{"compound": "TiTaC2", "space_group": "P4mm", "system": "Pb substituting for Ta (site 1 of 3), 1 in 12", "method": "HSE12s", "electronic DOS in a window of about ±0.4 eV centered on the Fermi energy [states/eV per atom]": 0.217}
{"compound": "Zr5Sb3", "space_group": "P6_3/mcm", "method": "LDA", "electronic DOS in a window of about ±0.4 eV centered on the Fermi energy [states/eV per atom]": 0.877}
{"compound": "Ru3Pt4NiAl4", "space_group": "Cm", "system": "Pb substituting for Pt (next to 3 Al and 5 Ru), 1 in 12", "method": "LDA", "electronic DOS in a window of about ±0.4 eV centered on the Fermi energy [states/eV per atom]": 0.725}
{"compound": "Cu2ReCo3Si3", "space_group": "Amm2", "method": "PBEsol", "remark": "doubtful: the cell isn't fully relaxed", "electronic DOS in a window of about ±0.4 eV centered on the Fermi energy [states/eV per atom]": 0.650, "ΔH_mix relative to ReCoSi (P-62m) and CuCoSi (P-62m) [meV atom⁻¹]": 16.67}
{"compound": "MoCrC", "space_group": "P3m1", "method": "r2SCAN", "electronic DOS in a window of about ±0.4 eV centered on the Fermi energy [states/eV per atom]": 0.685}
{"compound": "HfTi2Al4", "space_group": "I4/mmm", "method": "MS2", "electronic DOS in a window of about ±0.4 eV centered on the Fermi energy [states/eV per atom]": 0.701}
{"compound": "ScPd4ZnInGa", "space_group": "Immm", "method": "r2SCAN", "electronic DOS in a window of about ±0.4 eV centered on the Fermi energy [states/eV per atom]": 0.348, "ΔH_mix relative to ScPd4ZnGa2 (Immm) and ScPd4ZnIn2 (Immm) [meV atom⁻¹]": 6.297}
{"compound": "LaY3Te4", "space_group": "Cmmm", "system": "neutral Y-site vacancy (site 2 of 2), 32-atom cell", "method": "r2SCAN", "electronic DOS in a window of about ±0.4 eV centered on the Fermi energy [states/eV per atom]": 0.544}
{"compound": "B2 ruthenium aluminide", "space_group": "Pm-3m", "method": "LDA", "remark": "doubtful", "electronic DOS in a window of about ±0.4 eV centered on the Fermi energy [states/eV per atom]": 0.692}
{"compound": "Ru3Ir2Co", "space_group": "P-3m1", "system": "Pt substituting for Ir, 12.5% Pt", "method": "r2SCAN", "electronic DOS in a window of about ±0.4 eV centered on the Fermi energy [states/eV per atom]": 1.007, "spin polarization P close to the Fermi level [%]": -6.65, "cell spin magnetic moment [μB]": 10.08, "highest spin moment of any atom [μB]": 2.003}
{"compound": "BaZnGa", "space_group": "Pnma", "system": "neutral interstitial Zn, 24-atom cell", "method": "r2SCAN+SOC", "electronic DOS in a window of about ±0.4 eV centered on the Fermi energy [states/eV per atom]": 0.514}
{"compound": "Co4NiSi5", "space_group": "P4/m", "system": "Pt atom occupying a Ni lattice site, 1 in 4", "method": "r2SCAN+rVV10", "remark": "doubtful: the cells may differ in a second way, such as a distortion that only some of them made, so their differences needn't come from the stated change", "electronic DOS in a window of about ±0.4 eV centered on the Fermi energy [states/eV per atom]": 0.387, "spin polarization P close to the Fermi level [%]": -26.93, "cell spin magnetic moment [μB]": 10, "highest spin moment of any atom [μB]": 1.055}
{"compound": "ZrTa2", "space_group": "P6_3/mmc", "method": "HSE06", "electronic DOS in a window of about ±0.4 eV centered on the Fermi energy [states/eV per atom]": 1.323}
{"compound": "YScB4", "space_group": "P6/mmm", "system": "Ca substituting for Y, 1 in 9", "method": "LDA", "electronic DOS in a window of about ±0.4 eV centered on the Fermi energy [states/eV per atom]": 0.321}
{"compound": "β-MoB2", "space_group": "R-3m", "system": "Sn substituting for Mo, 1 in 8", "method": "HISS", "electronic DOS in a window of about ±0.4 eV centered on the Fermi energy [states/eV per atom]": 0.175}
{"compound": "Ta5NbC6", "space_group": "P-3m1", "system": "neutral Ta-on-Nb antisite defect, 48-atom cell", "method": "r2SCAN+SOC", "electronic DOS in a window of about ±0.4 eV centered on the Fermi energy [states/eV per atom]": 0.288}
{"compound": "LaScAl2", "space_group": "Fm-3m", "system": "Y atom occupying a Sc lattice site, 1 in 8", "method": "HSE06", "electronic DOS in a window of about ±0.4 eV centered on the Fermi energy [states/eV per atom]": 0.340}
{"compound": "Zr2Co", "space_group": "I4/mcm", "system": "Ti substituting for Zr, 1 in 16", "method": "PBEsol", "electronic DOS in a window of about ±0.4 eV centered on the Fermi energy [states/eV per atom]": 1.191}
{"compound": "Cu7P", "space_group": "Fm-3m", "system": "neutral P-on-Cu antisite defect (next to 10 Cu and 2 P), 32-atom cell", "method": "PBEsol", "electronic DOS in a window of about ±0.4 eV centered on the Fermi energy [states/eV per atom]": 0.314}
{"compound": "CeNiB4", "space_group": "I4/mmm", "method": "r2SCAN", "electronic DOS in a window of about ±0.4 eV centered on the Fermi energy [states/eV per atom]": 0.855}
{"compound": "RuNiAl12", "space_group": "Amm2", "method": "r2SCAN", "electronic DOS in a window of about ±0.4 eV centered on the Fermi energy [states/eV per atom]": 0.373}
{"compound": "TaMoN", "space_group": "P4/nmm", "system": "As atom occupying a N lattice site, 12.5% As", "method": "AM05", "electronic DOS in a window of about ±0.4 eV centered on the Fermi energy [states/eV per atom]": 0.264}
{"compound": "Ta2Ti3C5", "space_group": "R-3m", "system": "N atom occupying a C lattice site (next to 6 Ti), 1 in 20", "method": "r2SCAN+SOC", "electronic DOS in a window of about ±0.4 eV centered on the Fermi energy [states/eV per atom]": 0.260}
{"compound": "Sr6RhPt", "space_group": "P-31c", "method": "optB88-vdW", "electronic DOS in a window of about ±0.4 eV centered on the Fermi energy [states/eV per atom]": 0.617}
{"compound": "Sr2Pt3AuSi4", "space_group": "P-4m2", "method": "optB86b-vdW", "electronic DOS in a window of about ±0.4 eV centered on the Fermi energy [states/eV per atom]": 0.430}
{"compound": "Mo9Pt2Ag", "space_group": "P2/m", "method": "EV93", "electronic DOS in a window of about ±0.4 eV centered on the Fermi energy [states/eV per atom]": 0.803}
{"compound": "La5Sb3Br", "space_group": "P63/mcm", "system": "neutral Br vacancy, 36-atom cell", "method": "HSE06", "electronic DOS in a window of about ±0.4 eV centered on the Fermi energy [states/eV per atom]": 0.644}
{"compound": "ScTi3", "space_group": "P6_3/mmc", "system": "neutral interstitial Ti, 24-atom cell", "method": "r2SCAN", "electronic DOS in a window of about ±0.4 eV centered on the Fermi energy [states/eV per atom]": 1.141}
{"compound": "RuNi3Si4", "space_group": "R3", "method": "vdW-DF2", "electronic DOS in a window of about ±0.4 eV centered on the Fermi energy [states/eV per atom]": 0.309}
{"compound": "MgScGa", "space_group": "Pnma", "method": "PBEsol", "electronic DOS in a window of about ±0.4 eV centered on the Fermi energy [states/eV per atom]": 0.587}
{"compound": "Hf3VN4", "space_group": "Pm-3m", "method": "r2SCAN", "remark": "not the ground state", "electronic DOS in a window of about ±0.4 eV centered on the Fermi energy [states/eV per atom]": 0.236, "spin polarization P close to the Fermi level [%]": 10.28, "highest spin moment of any atom [μB]": 1.930}
{"compound": "PtIn5", "space_group": "I4/mcm", "system": "neutral Pt vacancy, 24-atom cell", "method": "r2SCAN", "electronic DOS in a window of about ±0.4 eV centered on the Fermi energy [states/eV per atom]": 0.323}